{"formula": "reconstructed variant of F-bearing amorphous Al2O3", "case": "one impact of a neutral 50 eV Ar atom, incident along the normal, aimed at a point 0.1 Å from the highest atom, which is F, on a line that passes 0.07 Å from F 1.3 Å above the top and 0.98 Å from Al at the top, slab at 0 K, depths below the host's highest atom, negative above it", "xc": "r2SCAN molecular dynamics", "remark": "one trajectory, not a mean; a learned potential made the glass", "gain in potential energy (at 38.6 fs) [eV]": 10.56, "gain in potential energy (at 56.5 fs) [eV]": 21.00, "gain in potential energy (at 107.3 fs) [eV]": 28.34, "gain in potential energy (at 198 fs) [eV]": 22.06, "gain in potential energy (at 278.7 fs) [eV]": 17.85, "gain in potential energy (at 332.7 fs) [eV]": 15.01}
{"formula": "gaseous Ru(C7H9O2)3 (C7H9O2 has SMILES CC(=O)C1=C([O-])CCC1)", "case": "from the crystal with space group P21/c, 4 formula units per primitive cell, hypothetical packing copied from the Al analogue", "xc": "r2SCAN on an unrelaxed geometry taken from a crystal", "energy of the S = 3/2 state relative to the S = 1/2 state [kJ/mol]": 166}
{"formula": "single Nb adatom on θ-TaN(0001), with a full layer of NH in the places of the next N", "xc": "RPBE", "remark": "the same calculation in r2SCAN+rVV10 missed its lab check on metal adatoms; the adatom is metastable, as it's lower once it enters or rearranges the surface; it has partly or wholly broken a bond of the surface; an idealized termination", "adsorption energy from the free atom (negative if bound) [eV]": -6.270}
{"formula": "a-Ti48Si12O40", "case": "melt-quenched", "xc": "PBEsol", "remark": "a learned potential made the glass", "typical distance from Si to the nearest Si [Å]": 2.47, "typical distance from Si to the nearest O [Å]": 3.05, "typical distance from Si to the nearest Ti [Å]": 2.49, "typical distance from O to the nearest O [Å]": 2.54, "typical distance from O to the nearest Ti [Å]": 1.96, "typical distance from Ti to the nearest Ti [Å]": 2.80}
{"formula": "C1 W1", "sg": "P-6m2, #187", "case": "V_W–Ar complex, Ar next to 6 C and 7 W, including the vacancy's formation, Ar taken from Ar gas, removed W referred to the pure element", "xc": "RPBE on rescaled r2SCAN geometries", "remark": "not checked against measurements", "solution energy (without zero-point energy) [eV]": 13.84, "solution energy (with zero-point energy from r2SCAN) [eV]": 13.88}
{"formula": "interstitial O near the interface of amorphous Al2O3 on amorphous InGaZnO4", "case": "0.9 Å into the amorphous Al2O3 from interface 2, bonded to 2 O at charge +2, bonded to 3 Al at charge -2", "xc": "HSE06", "remark": "one site in one model; not converged with the cell's size; this method missed its lab check; includes rebonding", "mass-weighted displacement ΔQ between the charge states (0/-2) [amu^½ Å]": 12.4}
{"formula": "a-HfO2/ML-MoS2", "case": "O atom (bonded to 4 Hf at 2.09 to 2.39 Å; 4.6 Å from the defect's centre; 5.1 Å into the amorphous HfO2 from the other interface) at an O vacancy (charge +2; 4.2 Å into the amorphous HfO2 from the interface) in a stack", "xc": "PBEsol ΔSCF on HSE06+D3(BJ) geometries", "remark": "atoms' shifts narrowly missed their lab check; one small model of the interface", "core-level O 1s binding-energy shift (relative to the mean line inside the amorphous HfO2 without the defect) [eV]": 0.71, "initial-state part of the O 1s shift (relative to the mean line inside the amorphous HfO2 without the defect) [eV]": 0.80, "final-state (screening) part of the O 1s shift (relative to the mean line inside the amorphous HfO2 without the defect) [eV]": -0.09}
{"formula": "amorphous ternary oxide containing indium and gallium in a mole ratio of 1 to 5", "case": "O atom (bonded to 3 Ga; 2.56 Å from the defect) at an O vacancy holding one H (charge -1; as H on metal; the missing O was bonded to 1 In and 2 Ga; nearest metals Ga at 1.6 Å, Ga at 2.0 Å, In at 2.2 Å, Ga at 3.3 Å and Ga at 3.3 Å)", "xc": "HSE06 on r2SCAN geometries", "remark": "such values missed their lab check; a learned potential made the glass; metals trap two of the electrons, and in HSE06 such forms are almost never as stable as charge +1", "quadrupole coupling C_Q of ¹⁷O [MHz]": 5.03}
{"formula": "individual S atom on a suspended single-layer h-BN membrane with an isolated boron monovacancy", "xc": "RPBE-D3(0) on r2SCAN+rVV10 geometries", "remark": "r2SCAN+rVV10 missed the one such barrier measured; partly strain, at r2SCAN+rVV10's lattice constant", "energy relative to the free atom (at the transition state for passing through) [eV]": -3.62, "energy relative to an adatom on the pristine sheet (at the transition state for passing through) [eV]": -2.90}
{"formula": "amorphous ternary oxide containing indium and gallium in a mole ratio of 1 to 1", "case": "O atom (bonded to 1 In and 2 Ga; to 2 In and 2 Ga without the defect; 2.78 Å from the defect) at an O vacancy with one H 3.3 Å away (charge -1; as H on metal; the missing O was bonded to 1 In and 2 Ga; the metals nearest to the vacant site are In at 1.5 Å, Ga at 1.7 Å, Ga at 2.7 Å, Ga at 3.5 Å and In at 3.7 Å)", "xc": "r²SCAN", "remark": "not checked against measurements; a learned potential made the glass; metals trap two of the electrons, and in HSE06 such forms are almost never as stable as charge +1; without the cell's charged background, about 0.2 eV higher per unit of positive charge; with the core hole its sign may differ", "initial-state O 1s binding-energy shift (relative to its element's mean in the defect-free film) [eV]": 0.14, "initial-state O 1s binding-energy shift (relative to the same atom without the defect) [eV]": 0.22}
{"formula": "InAlP2 (P-4m2) with S on 3.12% of the P sites (6.8×10²⁰ cm⁻³)", "case": "ordered alloy, periodic array of neutral dopants, at the undoped r2SCAN lattice, no spin-orbit coupling", "xc": "HSE06 on r2SCAN geometries", "remark": "not checked against measurements; the sampled k-points may miss some valleys", "Fermi level above the conduction band edge [eV]": 0.285}
{"formula": "Hf1 O4 Zr1", "sg": "Cmmm, #65", "case": "cerium at the zirconium position", "xc": "r²SCAN", "distance from the Ce atom to its nearest neighbour, O (charge -1) [Å]": 2.28, "displacement of the Ce atom from the lattice site (charge -1) [Å]": 0.00}
{"formula": "amorphous oxide with a metal composition of In:Ga:Zn = 3:2:1", "case": "Zn atom (bonded to 4 O at 1.94 to 2.04 Å), defect-free, quenched sample 3", "xc": "r2SCAN with semicore states", "remark": "such values missed their lab check; a learned potential made the glass", "quadrupole coupling C_Q of ⁶⁷Zn [MHz]": 10.0}
{"formula": "Mg1 O1", "case": "magnesium vacancy complexed with gallium at the magnesium position, in its lowest form at each charge", "xc": "DD-r2SCAN", "remark": "not checked against measurements", "transition level above valence band (+1/0) [eV]": 1.53, "pressure coefficient of the transition level's height above the valence band (+1/0) [meV/GPa]": -7, "pressure coefficient of the transition level's depth below the conduction band (+1/0) [meV/GPa]": 71}
{"formula": "amorphous ternary oxide containing gallium and zinc in a mole ratio of 5 to 1", "case": "O atom (bonded to 3 Ga; 3.66 Å from the defect) at an O vacancy (charge +2; the missing O was bonded to 2 Ga and 1 Zn; nearest metals Ga at 1.6 Å, Ga at 2.4 Å, Zn at 2.8 Å, Ga at 3.4 Å and Ga at 3.6 Å)", "xc": "HSE06 on r2SCAN geometries", "remark": "such values missed their lab check; a learned potential made the glass", "quadrupole coupling C_Q of ¹⁷O [MHz]": 4.99}
{"formula": "NaCl-type GaN with 8.33% Be and 8.33% Sn substitution on the cation sublattice", "case": "stress-free, one quasi-random Ga40Be4Sn4N48 cell", "xc": "LDA", "remark": "the same calculation in HSE06 missed its lab check", "theoretical band gap (counting any defect levels) [eV]": 1.1}
{"formula": "Al1 Ga3 P4", "sg": "P-43m, #215", "case": "magnesium interstitial defect, an ordered alloy", "xc": "DD-RSH-CAM", "distance from the Mg atom to its nearest neighbour, P (charge +2) [Å]": 2.42, "distance from the Mg atom to its nearest neighbour, P (charge 0) [Å]": 2.36}
{"formula": "tetragonal PbTiO3", "sg": "P4mm", "case": "Mn on Ti's site", "xc": "HSE06", "distance from the Mn atom to its nearest neighbour, O (charge -3) [Å]": 2.02, "displacement of the Mn atom from the lattice site (charge -3) [Å]": 0.18}
{"formula": "Br2 + Cd(OH)(TeH)(H2O)2 → TeHBr + CdBr(OH)(H2O)2 (in water)", "case": "undissociated molecules at 1 mol/L in pure water, no explicit solvent", "xc": "DLPNO-CCSD(T)/CBS//B3LYP-D4 plus ωB97M-V/SMD solvation", "remark": "checked against only a few measurements", "Gibbs energy of reaction at 25 °C [kJ/mol]": -151.0}
{"formula": "gaseous Co(C4H6)", "case": "name: (butadiene)cobalt", "xc": "ωB97M-V//ωB97X-D3(BJ)", "remark": "not checked against measurements; a ground state's spin is unsure", "adiabatic ionization energy [eV]": 6.12}
{"formula": "Pt", "case": "sulfur substitutional", "xc": "PBEsol", "remark": "this method missed its lab check", "relaxation volume [Å³]": 2.0, "slope of the formation energy with tensile biaxial strain in the (111) plane (minimum over orientations) [meV/%]": -36, "slope of the formation energy with tensile biaxial strain in the (111) plane (maximum over orientations) [meV/%]": -25, "slope of the formation energy with tensile strain under uniaxial stress along [100] [meV/%]": -6}
{"formula": "surface-fluorinated (-111)-oriented monoclinic HfO2 (fluorine areal density 18.3 nm⁻²)", "case": "surface Hf atom (bonded to 3 F and 4 O, and to O of the adsorbate; 2.7 Å below the adsorbate-free surface's top heavy atom) beside adsorbed atomic O, coverage 0.76 per nm²", "xc": "PBEsol ΔSCF on r2SCAN+rVV10 geometries", "remark": "its lab check passed, but had no case like this; the surface is metastable, as it has a lower form; its calibration, in a metal, may not carry over; a bond of the surface opens; less sure for a transition metal in a compound", "core-level Hf 4f7/2 binding energy (from the vacuum level of the adsorbate-free surface, calibrated to one measured line) [eV]": 24.06}
{"formula": "h-BN", "sg": "P63/mmc, #194", "case": "carbon at the boron position complexed with carbon at the boron position, at the measured lattice, charge +1, spin 1/2, about C2v symmetry, nucleus: B with 3 N at 1.42 to 1.52 Å, 2.49 Å from the atom with the most spin", "xc": "r2SCAN on HSE06 geometries", "quadrupole coupling eQVzz/h of ¹¹B [MHz]": 3.49, "net spin on the atom (in its Voronoi cell) [electrons]": 0.004}
{"formula": "Ni adatom on freestanding 1L-MoS2 (2H, biaxial strain ε = +4%)", "xc": "rev-vdW-DF2", "remark": "not checked against measurements", "binding energy of the free neutral atom to the sheet (positive if bound) [eV]": 3.58}
{"formula": "wurtzite BeO", "case": "iron interstitial defect, in the growth that favours it most, with chemical potentials relative to the elements of 0 eV for Fe", "xc": "r2SCAN with HSE06 band edges", "remark": "a lower state may be missing; not checked against measurements", "formation energy with Fermi level at valence band top (charge +1) [eV]": 4.31, "formation energy with Fermi level at valence band top (charge 0) [eV]": 10.58, "formation energy with Fermi level at valence band top (charge -1) [eV]": 18.58, "formation energy with Fermi level in mid gap [eV]": 9.10}
{"formula": "Cu", "sg": "Fm-3m, #225", "case": "(111) cleavage with Bi replacing Cu atoms at the fracture plane, 6.03 Bi per nm² or 1 per 3 primitive cells of the plane, neutral cell, cut between atomic planes 2.06 Å apart", "xc": "r²SCAN", "remark": "this method missed its lab check; the guests by themselves already part the crystal", "change in the relaxed work of separation per Bi atom (its segregation energy from the crystal to the new surface, negative if it embrittles) [eV]": -2.22, "relative change in the relaxed work of separation (from the pure crystal's) [%]": -68.0}
{"formula": "dimerized Si0.5Ge0.5(100) (2×1) with one Cl adsorbed on every dimer atom", "case": "recoil ejection of GeCl from the surface, kick along the outward normal to the group GeCl as a whole, which has 3 Ge-Si bonds to the surface and whose Ge lies 2.09 Å below the highest atom, 1.22 nm² cell at 0 K, one trajectory after a recoil of 7.903 eV", "xc": "r2SCAN molecular dynamics", "force pulling the GeCl back (at 163.48 fs) [eV/Å]": 0.77, "force pulling the GeCl back (at 211.18 fs) [eV/Å]": 0.48}
{"formula": "a single Cr adatom on Au(100)", "xc": "transition-state theory on r2SCAN+rVV10", "remark": "this method missed its lab check on barriers", "rate per path of hopping in the easiest direction (25 °C) [s⁻¹]": 9.2, "rate per path of hopping in the easiest direction (100 °C) [s⁻¹]": 2000, "rate per path of hopping in the easiest direction (250 °C) [s⁻¹]": 940000, "rate per path of hopping in the easiest direction (400 °C) [s⁻¹]": 2.8e+07}
{"formula": "C on O's site with added H near the interface of amorphous Al2O3 on β-Ga2O3(-201)", "case": "0.8 Å into the β-Ga2O3 from interface 1", "xc": "HISS", "remark": "one site in one model; includes a wider rearrangement of the stack; the passivant doesn't stay bonded at the defect; an unsure charge correction; not checked against measurements", "binding energy (positive if bound) relative to a free H atom (charge +5 before and after) [eV]": 3.55}
{"formula": "amorphous oxide with a metal composition of In:Ga:Zn = 5:1:3", "case": "Zn atom (bonded to 4 O; 3.54 Å from the defect) at an O vacancy holding one H (charge +1; as H on metal; the missing O was bonded to 3 In and 1 Zn; nearest metals Zn at 1.9 Å, In at 2.1 Å, In at 2.2 Å, In at 2.8 Å and Zn at 3.0 Å)", "xc": "LAK on r2SCAN geometries", "remark": "such values missed their lab check; a learned potential made the glass", "quadrupole coupling C_Q of ⁶⁷Zn [MHz]": 28.0}
{"formula": "β-ZrF4(100) decorated with a single ZrF4 unit", "case": "reaction Zr(acnac)* + 3 F* → ZrF3(acnac)(g) (acnac = 4-iminopent-2-en-2-olate) at the added Zr atom (originally bonded to 6 F), 1.54 nm² cell", "xc": "r2SCAN+rVV10", "remark": "not checked against measurements", "desorption energy of the etch product [eV]": 2.64}
{"formula": "initially bare Ru(10-10), after adsorbing 17.4 N per nm²", "case": "reaction N(g) → N(surface), 0.92 nm² cell", "xc": "r2SCAN+rVV10", "remark": "this method missed its lab check; a rebuilt layer, which a real surface needn't reach; r2SCAN+rVV10's magnetism here may be an artefact", "mean reaction energy (from zero up to this coverage) [eV]": -4.97}